Formula	Symmetry	Functional	Remark	Alloy formation enthalpy from the Pmn21 parent compounds AgInS2 and AgInSe2 [meV per atom]
InAgSeS	Pm	LDA	doubtful: it includes the strain energy of another functional's geometry	3.073